Computed values

bixbyite In2O3 (space group Ia-3, no. 206), aluminum substitutional on indium, charge +1, spin 1/2, on the In site with 6 O at a mean 2.19 Å, about C2 symmetry, nucleus: In with 6 O at 2.12 to 2.24 Å, 5.1 Å from the atom with the most spin, mean of 2 alike by DD-PBE0 on HSE06 geometries => CQ(¹¹⁵In) -134 MHz, site spin magnetisation (Voronoi-cell integration) 0.000 electrons
Ga1 In1 O4 Zn1 (space group P2/m, no. 10), aluminum-vacancy pair (Al_{Ga}–V_{Zn}), Ga and Zn ordered in rows, charge -1, spin 1/2, about C1 symmetry, nucleus: In with 6 O at 2.10 to 2.26 Å, 4.64 Å from the atom with the most spin by DD-PBE0 on HSE06 geometries (remark: this charge is never the stable one) => CQ(¹¹⁵In) 218 MHz, site spin magnetisation (Voronoi-cell integration) 0.000 electrons